Relaxed structures from a DFT study of interstitial N at the Σ5 (310)[001] symmetric tilt grain boundary in θ-CuAl2

They can include metastable forms and reference structures, such as a clean host or a free molecule. Learned potentials proposed many of the starting structures, and made any amorphous part.

A bicrystal and its third vector (Al112Cu56N), relaxed in r2SCAN:
169
Lattice="9.5995 0 -0.0029 -2.3999 9.4891 0.0057 -0.0082 0.014 26.7589" pbc="T T T"
Cu 1.188 1.06 0.001
Cu 5.987 1.061 0.001
Cu 8.393 1.057 0.001
Al -0.012 3.393 0.004
Al 4.788 3.394 0.003
Al 7.188 5.236 0
Al -0.009 6.389 0.015
Al 4.783 6.388 0.006
Al 2.391 8.306 0.003
Al -0.012 8.81 1.521
Al 4.785 8.809 1.521
Al 2.394 2.555 1.641
Al 7.19 2.551 1.647
Cu -1.186 4.744 1.99
Cu 1.162 4.741 1.985
Cu 3.618 4.75 1.984
Cu 5.963 4.747 1.988
Al 4.79 0.732 2.247
Al -0.012 0.729 2.253
Al 2.391 6.947 2.27
Al 7.19 6.949 2.269
Al -0.019 3.116 3.522
Al 4.789 3.116 3.515
Al -0.009 6.3 3.617
Al 4.789 6.3 3.627
Cu -1.21 8.554 3.8
Cu 1.182 8.563 3.787
Cu 3.596 8.564 3.792
Cu 5.985 8.559 3.794
Al 2.38 1.307 4.075
Al 7.19 1.308 4.079
Al 2.383 4.499 4.209
Al 7.189 4.506 4.221
Al 4.783 0.624 5.422
Al 2.396 6.934 5.364
Al 7.187 6.937 5.406
Al -0.014 0.586 5.478
Cu 1.182 2.825 5.737
Cu 3.581 2.847 5.734
Cu 5.986 2.849 5.737
Cu 8.378 2.82 5.743
Al -0.034 5.064 5.992
Al 4.779 5.096 6.024
Al -0.011 8.292 6.054
Al 4.787 8.292 6.061
Al 2.392 1.196 7.296
Al 7.168 1.2 7.315
Al 2.372 4.418 7.338
Al 7.174 4.415 7.358
Cu 1.176 6.632 7.55
Cu 5.977 6.661 7.639
Cu -1.207 6.656 7.657
Cu 3.566 6.685 7.652
Al 2.408 8.95 7.798
Al 7.165 8.892 7.903
Al -0.017 2.489 7.968
Al 4.791 2.589 7.967
Al -0.066 4.889 9.104
Al 4.789 5.009 9.171
Al 0.035 8.237 9.19
Al 4.782 8.18 9.307
Cu 3.57 1.025 9.543
Cu 1.187 0.898 9.597
Cu 5.961 0.907 9.583
Cu 8.361 0.925 9.587
Al 2.358 3.21 9.735
Al 7.164 3.183 9.764
Al 2.318 6.268 9.805
Al 7.165 6.384 9.868
N 1.163 7.559 10.545
Al -0.05 2.505 11.133
Al 4.767 2.553 11.113
Al 7.157 8.766 11.15
Al 2.318 8.889 11.196
Cu 1.201 4.631 11.425
Cu 6.002 4.737 11.413
Cu 3.542 4.785 11.395
Cu 8.359 4.771 11.374
Al 4.788 6.947 11.743
Al 7.165 0.703 11.875
Al 2.32 0.816 11.923
Al 0 6.894 11.864
Al -0.06 1.186 13.422
Al 4.763 1.211 13.409
Al 7.172 3.114 13.413
Al -0.05 4.328 13.408
Al 4.754 4.251 13.395
Al 2.381 6.092 13.438
Al 7.138 6.096 13.412
Cu -1.236 8.442 13.375
Cu 3.542 8.433 13.373
Cu 5.958 8.434 13.398
Al 2.322 3.129 13.496
Cu 1.154 8.487 13.502
Al 2.349 0.71 14.946
Al 7.158 0.684 14.918
Al 4.748 6.958 15.048
Al -0.065 6.944 15.058
Cu 8.325 4.749 15.397
Cu 1.179 4.763 15.413
Cu 3.53 4.762 15.39
Cu 5.977 4.766 15.392
Al 7.159 8.772 15.644
Al -0.035 2.555 15.67
Al 4.762 2.564 15.685
Al 2.377 8.789 15.675
Al 2.364 6.392 16.926
Al 7.168 6.389 16.92
Al 2.356 3.203 17.027
Al 7.16 3.208 17.031
Cu 1.166 0.938 17.201
Cu 8.36 0.949 17.199
Cu 3.559 0.955 17.212
Cu 5.969 0.952 17.199
Al -0.036 8.206 17.498
Al 4.759 8.208 17.484
Al -0.04 5.001 17.635
Al 4.76 5.006 17.622
Al -0.033 2.564 18.799
Al 4.767 2.577 18.797
Al 2.368 8.914 18.876
Al 7.163 8.914 18.881
Cu -1.234 6.677 19.145
Cu 1.164 6.676 19.148
Cu 3.568 6.676 19.14
Cu 5.962 6.676 19.136
Al 2.364 4.431 19.413
Al 7.167 4.432 19.417
Al 2.366 1.213 19.469
Al 7.166 1.211 19.464
Al -0.033 8.312 20.708
Al 4.768 8.311 20.705
Al -0.035 5.095 20.759
Al 4.768 5.097 20.756
Cu 3.567 2.85 21.027
Cu 8.367 2.847 21.03
Cu 1.17 2.852 21.026
Cu 5.971 2.852 21.027
Al -0.029 0.611 21.293
Al 4.771 0.612 21.289
Al 2.37 6.957 21.375
Al 7.167 6.96 21.373
Al 2.372 4.526 22.539
Al 7.172 4.524 22.542
Al 2.371 1.321 22.675
Al 7.168 1.319 22.677
Cu -1.224 8.581 22.973
Cu 1.166 8.582 22.973
Cu 3.574 8.58 22.969
Cu 5.967 8.582 22.971
Al -0.029 6.322 23.142
Al 4.772 6.323 23.137
Al -0.029 3.139 23.247
Al 4.767 3.139 23.244
Al -0.026 0.748 24.517
Al 4.773 0.75 24.513
Al 2.373 6.972 24.493
Al 7.175 6.97 24.488
Cu -1.201 4.767 24.777
Cu 1.146 4.768 24.77
Cu 3.599 4.768 24.772
Cu 5.946 4.769 24.771
Al 2.374 2.578 25.111
Al 7.174 2.577 25.115
Al -0.028 8.827 25.247
Al 4.769 8.826 25.246
Cu 3.584 1.071 26.755
Al 2.378 5.236 26.756
Al 7.181 8.319 26.758

A bicrystal and its third vector (Al56Cu28N), relaxed in r2SCAN:
85
Lattice="4.7997 0 -0.0037 2.3999 9.4891 0.0042 -0.0208 0.0169 26.7939" pbc="T T T"
Al 4.797 6.377 0.008
Al 4.798 8.799 1.507
Al 2.399 2.543 1.63
Cu 3.623 4.738 1.977
Cu 5.97 4.74 1.966
Al 4.802 0.728 2.236
Al 2.403 6.943 2.257
Al 4.797 3.108 3.5
Al 4.8 6.299 3.605
Cu 3.606 8.557 3.785
Cu 5.996 8.559 3.773
Al 2.397 1.31 4.058
Al 2.395 4.506 4.197
Al 4.794 0.626 5.408
Al 2.415 6.935 5.371
Cu 1.2 2.846 5.719
Cu 3.591 2.845 5.721
Al 4.78 5.085 5.998
Al 4.805 8.3 6.042
Al 2.401 1.21 7.293
Al 2.383 4.428 7.33
Cu 5.992 6.647 7.552
Cu 3.594 6.696 7.678
Al 2.412 8.955 7.804
Al 4.813 2.54 7.94
Al 4.767 4.925 9.118
Al 4.866 8.25 9.197
Cu 3.576 1.036 9.542
Cu 1.186 0.889 9.598
Al 2.366 3.22 9.743
Al 2.318 6.291 9.818
N 5.98 7.586 10.562
Al 4.763 2.532 11.138
Al 2.308 8.926 11.222
Cu 3.579 4.831 11.376
Cu 1.229 4.641 11.456
Al 2.319 0.84 11.94
Al 4.851 6.904 11.892
Al 4.738 1.225 13.447
Al 4.748 4.291 13.418
Cu 3.554 8.448 13.362
Al 2.335 3.142 13.533
Al 2.367 6.097 13.473
Cu 5.955 8.497 13.529
Al 2.348 0.724 14.971
Al 4.73 6.962 15.082
Cu 3.524 4.766 15.412
Cu 5.97 4.775 15.432
Al 4.765 2.572 15.708
Al 2.38 8.803 15.696
Al 2.363 6.4 16.944
Al 2.355 3.215 17.051
Cu 1.166 0.958 17.232
Cu 3.559 0.969 17.243
Al 4.753 8.222 17.516
Al 4.752 5.011 17.649
Al 4.763 2.585 18.825
Al 2.362 8.92 18.905
Cu 3.559 6.678 19.166
Cu 5.956 6.683 19.161
Al 2.357 4.434 19.442
Al 2.364 1.217 19.495
Al 4.757 8.312 20.732
Al 4.758 5.096 20.777
Cu 3.56 2.848 21.056
Cu 1.164 2.852 21.053
Al 4.764 0.61 21.318
Al 2.362 6.959 21.398
Al 2.363 4.527 22.564
Al 2.36 1.313 22.701
Cu 3.566 8.576 22.995
Cu 5.957 8.574 22.996
Al 4.76 6.319 23.166
Al 4.76 3.129 23.269
Al 4.765 0.734 24.54
Al 2.368 6.963 24.513
Cu 3.586 4.757 24.793
Cu 5.933 4.762 24.789
Al 2.355 2.571 25.142
Al 4.758 8.809 25.271
Cu 1.178 1.061 26.786
Cu 3.582 1.059 26.778
Al 4.776 3.398 26.789
Al 2.38 5.234 26.777
Al 2.385 8.305 26.785
